DFT results

M06-HF predicts that Al5AsSb4 (I-4) (at 0.5 GPa) has a calculated smallest direct gap of 5.985 eV.

HSE06 predicts that BaCaZnBi2 (Cmc2_1) (+0.5% biaxial strain in the (001) plane) has a calculated smallest direct gap of 0.492 eV.

PBEsol gives Ra3SrO4 (Cmmm) a calculated smallest direct gap of 1.633 eV.

HSE06 predicts that ScAlN2 (R-3m) (at 16 GPa) has a calculated smallest direct gap of 3.788 eV.